DFT results

DFT (r2SCAN) gives the (110) surface of Zr13S24 (P-1) (ending in 12 S over 12 Zr) a work function of 5.27 eV. DFT (r2SCAN) predicts that Fe substituting for Al (FeAl) in alpha-Al2O3 has a transition level above valence band (+2/+1) of 0.42 eV, a transition level above valence band (+1/0) of 1.13 eV, a transition level above valence band (0/-1) of 3.77 eV and a transition level above valence band (-1/-2) of 6.58 eV. hybrid DFT (HSE06) predicts that the Y–vacancy complex (YCa–VCa) in cubic CaF2 (remark: shallow levels aren't counted) has a lowest stable charge of -1 e. r2SCAN with HSE06 band edges gives Co on Zr's site in Mg4ZrN4 (P-1) an emission width at 300 K (hole capture at charge -1) of 0.47 eV. r2SCAN with HSE06 band edges gives Fe substituting for Ti (FeTi) in Ba4TiN4 (No. 2) (remark: further charges may be stable) a zero phonon line (hole capture at charge +1) of 0.93 eV, a relaxation energy (hole capture at charge +1) of 0.50 eV, a mean phonon energy (hole capture at charge +1) of 65 meV, a lower bound on the Huang Rhys factor (hole capture at charge +1) of 7.7 and a classical barrier to nonradiative capture (hole capture at charge +1) of 0.09 eV. r2SCAN+rVV10 with HSE06 band edges gives Sb substituting for Ge (SbGe) in γ-Sr2GeSe4 an emission width at 300 K (hole capture at charge 0) of 0.39 eV. r2SCAN with HSE06 band edges predicts that vanadium substituting for Cu in SrCuInS3 (No. 11) has a zero phonon line (hole capture at charge +1) of 0.92 eV, a relaxation energy (hole capture at charge +1) of 0.43 eV, a mean phonon energy (hole capture at charge +1) of 32 meV, a lower bound on the Huang Rhys factor (hole capture at charge +1) of 13.7, a classical barrier to nonradiative capture (hole capture at charge +1) of 0.14 eV and an emission peak if radiative (hole capture at charge +1) of 0.48 eV. DD-RSH-CAM predicts that Sr substituting for Si (SrSi) in 4H-SiC (site 2a at 0 0 0) has an emission width at 300 K (electron capture at charge 0) of 0.41 eV. r2SCAN+rVV10 with HSE06 band edges gives As on Ge's site in GeSb4S7 (P21/m) a transition level above valence band (+1/-1) of 1.35 eV and a transition level below conduction band (+1/-1) of 0.28 eV. DFT (r2SCAN) gives the (101) surface plane of SrAgVO4 (No. 11) (terminated by O over 3 O) an outer atoms move out from slab middle (O) of 0.27 Å. hybrid DFT (HSE06) predicts that S substituting for F (SF) in alpha-AlF3 (remark: further charges may be stable) has an emission width at 300 K (hole capture at charge -1) of 0.82 eV. r2SCAN with HSE06 band edges predicts that S on the Al site (SAl) in Ag2AlBS4 (No. 82) (remark: further charges may be stable) has a unpaired electrons (charge +2) of 1, a unpaired electrons (charge +1) of 0.00, a unpaired electrons (charge 0) of 1, a unpaired electrons (charge -1) of 0.00 and a unpaired electrons (charge -3) of 0.00. r2SCAN with HSE06 band edges gives Ho substituting for Zn (HoZn) in ZnAl10O16 (No. 160) (in the growth that favours it most) (remark: further charges may be stable) a formation energy with Fermi level in mid gap of 1.33 eV. r2SCAN with HSE06 band edges gives a Pt vacancy (VPt) in Na2PtSe2 (No. 36) (in the growth that favours it most) (remark: further charges may be stable) a formation energy with Fermi level at valence band top (charge +2) of 1.71 eV, a formation energy with Fermi level at valence band top (charge 0) of 1.60 eV, a formation energy with Fermi level at valence band top (charge -1) of 1.96 eV and a formation energy with Fermi level at valence band top (charge -2) of 2.78 eV. DFT (r2SCAN) gives the (110) surface plane of Ca2Ru3O8 (No. 12) (terminated by O over O and Ca) a moment within spheres of topmost atoms (Ru) of 1.04 μB. DFT (r2SCAN) gives the (001) surface of Mg5Pt4Au (P4/mmm) (ending in half a plane of Au over Mg) an outer atoms move out from slab middle (Au) of -0.13 Å. r2SCAN with HSE06 band edges gives Mo on the Sc site (MoSc) in orthorhombic Sc2Mo3O12 (remark: further charges may be stable) an emission width at 300 K (electron capture at charge +2) of 0.60 eV. r2SCAN with HSE06 band edges gives Tm on Mg's site in Mg3TeO6 (R-3) (in the growth that favours it most) (remark: further charges may be stable) a formation energy with Fermi level at valence band top (charge +1) of -2.13 eV and a formation energy with Fermi level at valence band top (charge -1) of 7.14 eV. r2SCAN with HSE06 band edges predicts that an O vacancy (VO) in corundum-type In2O3 (No. 167) (in the growth that favours it most) (remark: further charges may be stable) has a formation energy with Fermi level in mid gap of -1.02 eV. r2SCAN with HSE06 band edges gives a Ba vacancy (VBa) in BaSrZn2O2Se2 (No. 156) a unpaired electrons (charge -1) of 1 and a unpaired electrons (charge -2) of 0.00. r2SCAN+rVV10 with HSE06 band edges gives C on O's site in Sn2O3 (R-3) a transition level above valence band (-1/-2) of 1.68 eV and a transition level below conduction band (-1/-2) of 1.54 eV. r2SCAN+U predicts that the (100) surface of Ti2VO5 (C2/c) (ending in half a plane of VO over O) has an outer atoms move out from slab middle (O) of -0.03 Å and an outer atoms move out from slab middle (V) of -0.34 Å. r2SCAN with HSE06 band edges gives an Y vacancy (VY) in Y4GeO8 (No. 62) (site 4c at 0.22 0.25 0.03) a unpaired electrons (charge +1) of 0.00, a unpaired electrons (charge 0) of 1, a unpaired electrons (charge -1) of 0.00, a unpaired electrons (charge -2) of 1 and a unpaired electrons (charge -3) of 0.00. DFT (r2SCAN) predicts that a random mixed crystal of Bi2O2.625S0.375 (No. 14) (remark: The cell didn't keep the structure that is given, since its atoms moved up to 1.0 Å from their sites, so its values are those of a distorted form) has a volume of 18.3 Å³ per atom.